{"compound": "CaAu4Al2", "space_group": "I4/mmm", "method": "r2SCAN", "magnitude of CQ(Al) [MHz]": 1.53, "highest-frequency Al NQR line [MHz]": 0.458}